K2Li2SnTe4 (space group Fmm2) by DFT-LDA => average electron effective mass 0.40 m_e
HgMg3Te4 (space group Pmm2) by WC => average electron effective mass 0.13 m_e
LiCdI3 (space group C2/m) by r2SCAN-L => average electron effective mass 0.41 m_e
Li2MgZrSe4 (space group P2/m) by HSE => average electron effective mass 0.41 m_e
Ga4Te2SeS (space group Pm) by rev-vdW-DF2 (remark: doubtful: the gap is so narrow that the bands may be inverted) => average electron effective mass 0.13 m_e
MgHgGa2Al2S6Se2 (space group P1) by WC => average electron effective mass 0.21 m_e
NaSbS2 (space group C2/m) by PBEsol+D3 => average electron effective mass 0.23 m_e
NaAgZnSnS4 (space group I-4) by DFT-LDA => average electron effective mass 0.17 m_e